Task: estimate the r2SCAN+D3(BJ)-ATM result for Zn$_3$BeS$_2$Se$_2$ (space group No. 160).
Answer: calculated band gap 2.43 eV

Q: What does HSE03 give for the (111) face of cubic WCs2Br6 (space group Fm-3m) (12.2 Å film)?
A: The calculated band gap is 0.00 eV.

Task: estimate the sX-LDA result for CdSnAsSb (space group Cm).
Answer: calculated band gap 0.00 eV

Q: What does r2SCAN+SOC give for a GaCu$_2$CaGe(010) slab (space group No. 44) (12.2-Å-thick slab)?
A: The calculated band gap is 0.00 eV.

Q: What does DFT (r2SCAN) give for NiMg$_2$SO$_3$ (space group No. 38) (remark: doubtful)?
A: The calculated band gap is 0.70 eV.

Task: estimate the hybrid DFT (HSE06) result for a Zn$_5$SSe$_2$Te$_2$(010) slab (space group No. 8) (8.2-Å-thick slab).
Answer: calculated band gap 2.81 eV

Task: estimate the HSE12 result for a Ti$_3$S(010) slab (space group No. 63) (9.2-Å-thick slab).
Answer: calculated band gap 0.00 eV
As measured, bulk Ti3S (phase not stated) has a band gap of 0 eV (metallic, no gap).

Task: estimate the BLYP result for an IrAsTe(001) slab (space group No. 198) (9.2-Å-thick slab) (remark: doubtful: the gap is so narrow that the bands may be crossed or inverted).
Answer: calculated band gap 0.10 eV